Relaxed structures from a DFT study of CdTe (F-43m); in compression along [110]

They can include metastable forms, forms that only their symmetry keeps from distorting, and reference structures, such as a clean host or a free molecule. Many lattices were held, and may come from another functional.

The crystal (CdTe), relaxed in r2SCAN with its compressive strain held at 0.8% and its other strains free:
{"group": "Imm2", "cell": {"a": 4.597, "b": 4.635, "c": 6.588}, "sites": [["Cd", "2b", 0, 0.5, 0.0008], ["Te", "2a", 0, 0, 0.2492]]}

The crystal (CdTe), relaxed in r2SCAN with its compressive strain held at 2% and its other strains free:
{"group": "Imm2", "cell": {"a": 4.541, "b": 4.634, "c": 6.641}, "sites": [["Cd", "2b", 0, 0.5, 0.002], ["Te", "2a", 0, 0, 0.248]]}

The crystal (CdTe), relaxed in r2SCAN with its compressive strain held at 4% and its other strains free:
{"group": "Imm2", "cell": {"a": 4.449, "b": 4.635, "c": 6.723}, "sites": [["Cd", "2b", 0, 0.5, 0.004], ["Te", "2a", 0, 0, 0.246]]}

The crystal (CdTe), relaxed in r2SCAN with its compressive strain held at 6% and its other strains free:
{"group": "Imm2", "cell": {"a": 4.356, "b": 4.638, "c": 6.801}, "sites": [["Cd", "2a", 0, 0, 0.0062], ["Te", "2b", 0, 0.5, 0.2438]]}

The crystal (CdTe), relaxed in r2SCAN with its compressive strain held at 8% and its other strains free:
{"group": "Imm2", "cell": {"a": 4.263, "b": 4.644, "c": 6.875}, "sites": [["Cd", "2a", 0, 0, 0.0083], ["Te", "2b", 0, 0.5, 0.2417]]}

The crystal (CdTe), relaxed in r2SCAN with its compressive strain held at 10% and its other strains free:
{"group": "Imm2", "cell": {"a": 4.171, "b": 4.649, "c": 6.947}, "sites": [["Cd", "2b", 0, 0.5, 0.0104], ["Te", "2a", 0, 0, 0.2396]]}

The crystal (CdTe), relaxed in r2SCAN with its compressive strain held at 12% and its other strains free:
{"group": "Imm2", "cell": {"a": 4.078, "b": 4.656, "c": 7.013}, "sites": [["Cd", "2b", 0, 0.5, 0.0125], ["Te", "2a", 0, 0, 0.2375]]}

The crystal (CdTe), relaxed in r2SCAN with its compressive strain held at 14% and its other strains free:
{"group": "Imm2", "cell": {"a": 3.985, "b": 4.662, "c": 7.079}, "sites": [["Cd", "2a", 0, 0, 0.0146], ["Te", "2b", 0, 0.5, 0.2354]]}

The crystal (CdTe), relaxed in r2SCAN with its compressive strain held at 16% and its other strains free:
{"group": "Imm2", "cell": {"a": 3.893, "b": 4.671, "c": 7.139}, "sites": [["Cd", "2a", 0, 0, 0.0167], ["Te", "2b", 0, 0.5, 0.2333]]}

The crystal (CdTe), relaxed in r2SCAN with its compressive strain held at 18% and its other strains free:
{"group": "Imm2", "cell": {"a": 3.8, "b": 4.68, "c": 7.203}, "sites": [["Cd", "2b", 0, 0.5, 0.019], ["Te", "2a", 0, 0, 0.231]]}

The crystal (CdTe), relaxed in r2SCAN with its compressive strain held at 20% and its other strains free:
{"group": "Imm2", "cell": {"a": 3.707, "b": 4.697, "c": 7.261}, "sites": [["Cd", "2a", 0, 0, 0.021], ["Te", "2b", 0, 0.5, 0.229]]}

The crystal (CdTe), relaxed in r2SCAN with its compressive strain held at 24% and its other strains free:
{"group": "Imm2", "cell": {"a": 3.522, "b": 4.803, "c": 7.395}, "sites": [["Cd", "2a", 0, 0, 0.9731], ["Te", "2b", 0, 0.5, 0.7769]]}

The crystal (CdTe), relaxed in r2SCAN with its compressive strain held at 22% and its other strains free:
{"group": "Imm2", "cell": {"a": 3.615, "b": 4.727, "c": 7.328}, "sites": [["Cd", "2a", 0, 0, 0.9766], ["Te", "2b", 0, 0.5, 0.7734]]}

The crystal (CdTe), relaxed in PBEsol with its compressive strain held at 0.8% and its other strains free:
{"group": "Imm2", "cell": {"a": 4.552, "b": 4.589, "c": 6.523}, "sites": [["Cd", "2b", 0, 0.5, 0.0008], ["Te", "2a", 0, 0, 0.2492]]}

The crystal (CdTe), relaxed in PBEsol with its compressive strain held at 2% and its other strains free:
{"group": "Imm2", "cell": {"a": 4.497, "b": 4.589, "c": 6.576}, "sites": [["Cd", "2b", 0, 0.5, 0.002], ["Te", "2a", 0, 0, 0.248]]}

The crystal (CdTe), relaxed in PBEsol with its compressive strain held at 4% and its other strains free:
{"group": "Imm2", "cell": {"a": 4.405, "b": 4.59, "c": 6.657}, "sites": [["Cd", "2a", 0, 0, 0.0041], ["Te", "2b", 0, 0.5, 0.2459]]}

The crystal (CdTe), relaxed in PBEsol with its compressive strain held at 6% and its other strains free:
{"group": "Imm2", "cell": {"a": 4.313, "b": 4.596, "c": 6.734}, "sites": [["Cd", "2b", 0, 0.5, 0.0063], ["Te", "2a", 0, 0, 0.2437]]}

The crystal (CdTe), relaxed in PBEsol with its compressive strain held at 8% and its other strains free:
{"group": "Imm2", "cell": {"a": 4.221, "b": 4.602, "c": 6.808}, "sites": [["Cd", "2a", 0, 0, 0.0085], ["Te", "2b", 0, 0.5, 0.2415]]}

The crystal (CdTe), relaxed in PBEsol with its compressive strain held at 10% and its other strains free:
{"group": "Imm2", "cell": {"a": 4.13, "b": 4.608, "c": 6.88}, "sites": [["Cd", "2b", 0, 0.5, 0.0107], ["Te", "2a", 0, 0, 0.2393]]}

The crystal (CdTe), relaxed in PBEsol with its compressive strain held at 12% and its other strains free:
{"group": "Imm2", "cell": {"a": 4.038, "b": 4.616, "c": 6.95}, "sites": [["Cd", "2a", 0, 0, 0.0129], ["Te", "2b", 0, 0.5, 0.2371]]}

The crystal (CdTe), relaxed in PBEsol with its compressive strain held at 14% and its other strains free:
{"group": "Imm2", "cell": {"a": 3.946, "b": 4.625, "c": 7.014}, "sites": [["Cd", "2b", 0, 0.5, 0.0149], ["Te", "2a", 0, 0, 0.2351]]}

The crystal (CdTe), relaxed in PBEsol with its compressive strain held at 16% and its other strains free:
{"group": "Imm2", "cell": {"a": 3.854, "b": 4.634, "c": 7.083}, "sites": [["Cd", "2a", 0, 0, 0.0173], ["Te", "2b", 0, 0.5, 0.2327]]}

The crystal (CdTe), relaxed in PBEsol with its compressive strain held at 18% and its other strains free:
{"group": "Imm2", "cell": {"a": 3.762, "b": 4.651, "c": 7.145}, "sites": [["Cd", "2b", 0, 0.5, 0.0194], ["Te", "2a", 0, 0, 0.2306]]}

The crystal (CdTe), relaxed in PBEsol with its compressive strain held at 20% and its other strains free:
{"group": "Imm2", "cell": {"a": 3.671, "b": 4.676, "c": 7.215}, "sites": [["Cd", "2a", 0, 0, 0.9783], ["Te", "2b", 0, 0.5, 0.7717]]}

The crystal (CdTe), relaxed in PBEsol with its compressive strain held at 22% and its other strains free:
{"group": "Imm2", "cell": {"a": 3.579, "b": 4.721, "c": 7.299}, "sites": [["Cd", "2b", 0, 0.5, 0.9756], ["Te", "2a", 0, 0, 0.7744]]}

The crystal (CdTe), relaxed in PBEsol with its compressive strain held at 24% and its other strains free:
{"group": "Imm2", "cell": {"a": 3.487, "b": 5.09, "c": 6.965}, "sites": [["Cd", "2a", 0, 0, 0.9604], ["Te", "2b", 0, 0.5, 0.7896]]}

The crystal (CdTe), relaxed in PBEsol with its compressive strain held at 21% and its other strains free:
{"group": "Imm2", "cell": {"a": 3.625, "b": 4.69, "c": 7.265}, "sites": [["Cd", "2a", 0, 0, 0.9772], ["Te", "2b", 0, 0.5, 0.7728]]}

The crystal (CdTe), relaxed in RPBE with its compressive strain held at 0.8% and its other strains free:
{"group": "Imm2", "cell": {"a": 4.711, "b": 4.751, "c": 6.749}, "sites": [["Cd", "2b", 0, 0.5, 0.0007], ["Te", "2a", 0, 0, 0.2493]]}

The crystal (CdTe), relaxed in RPBE with its compressive strain held at 2% and its other strains free:
{"group": "Imm2", "cell": {"a": 4.654, "b": 4.75, "c": 6.799}, "sites": [["Cd", "2b", 0, 0.5, 0.0017], ["Te", "2a", 0, 0, 0.2483]]}

The crystal (CdTe), relaxed in RPBE with its compressive strain held at 4% and its other strains free:
{"group": "Imm2", "cell": {"a": 4.56, "b": 4.754, "c": 6.87}, "sites": [["Cd", "2b", 0, 0.5, 0.0037], ["Te", "2a", 0, 0, 0.2463]]}

The crystal (CdTe), relaxed in RPBE with its compressive strain held at 6% and its other strains free:
{"group": "Imm2", "cell": {"a": 4.465, "b": 4.755, "c": 6.948}, "sites": [["Cd", "2a", 0, 0, 0.0055], ["Te", "2b", 0, 0.5, 0.2445]]}

The crystal (CdTe), relaxed in RPBE with its compressive strain held at 8% and its other strains free:
{"group": "Imm2", "cell": {"a": 4.37, "b": 4.761, "c": 7.021}, "sites": [["Cd", "2a", 0, 0, 0.0076], ["Te", "2b", 0, 0.5, 0.2424]]}

The crystal (CdTe), relaxed in RPBE with its compressive strain held at 10% and its other strains free:
{"group": "Imm2", "cell": {"a": 4.275, "b": 4.761, "c": 7.098}, "sites": [["Cd", "2a", 0, 0, 0.0096], ["Te", "2b", 0, 0.5, 0.2404]]}

The crystal (CdTe), relaxed in RPBE with its compressive strain held at 12% and its other strains free:
{"group": "Imm2", "cell": {"a": 4.18, "b": 4.767, "c": 7.165}, "sites": [["Cd", "2a", 0, 0, 0.0116], ["Te", "2b", 0, 0.5, 0.2384]]}

The crystal (CdTe), relaxed in RPBE with its compressive strain held at 14% and its other strains free:
{"group": "Imm2", "cell": {"a": 4.085, "b": 4.773, "c": 7.233}, "sites": [["Cd", "2b", 0, 0.5, 0.0137], ["Te", "2a", 0, 0, 0.2363]]}

The crystal (CdTe), relaxed in RPBE with its compressive strain held at 16% and its other strains free:
{"group": "Imm2", "cell": {"a": 3.99, "b": 4.779, "c": 7.297}, "sites": [["Cd", "2b", 0, 0.5, 0.0157], ["Te", "2a", 0, 0, 0.2343]]}

The crystal (CdTe), relaxed in RPBE with its compressive strain held at 18% and its other strains free:
{"group": "Imm2", "cell": {"a": 3.895, "b": 4.791, "c": 7.366}, "sites": [["Cd", "2b", 0, 0.5, 0.0182], ["Te", "2a", 0, 0, 0.2318]]}

The crystal (CdTe), relaxed in RPBE with its compressive strain held at 20% and its other strains free:
{"group": "Imm2", "cell": {"a": 3.8, "b": 4.807, "c": 7.436}, "sites": [["Cd", "2a", 0, 0, 0.0201], ["Te", "2b", 0, 0.5, 0.2299]]}

The crystal (CdTe), relaxed in RPBE with its compressive strain held at 24% and its other strains free:
{"group": "Imm2", "cell": {"a": 3.61, "b": 4.906, "c": 7.673}, "sites": [["Cd", "2a", 0, 0, 0.9744], ["Te", "2b", 0, 0.5, 0.7756]]}

The crystal (CdTe), relaxed in RPBE with its compressive strain held at 23% and its other strains free:
{"group": "Imm2", "cell": {"a": 3.657, "b": 4.868, "c": 7.584}, "sites": [["Cd", "2a", 0, 0, 0.976], ["Te", "2b", 0, 0.5, 0.774]]}

The crystal (CdTe), relaxed in RPBE with its compressive strain held at 22% and its other strains free:
{"group": "Imm2", "cell": {"a": 3.705, "b": 4.839, "c": 7.526}, "sites": [["Cd", "2a", 0, 0, 0.0225], ["Te", "2b", 0, 0.5, 0.2275]]}
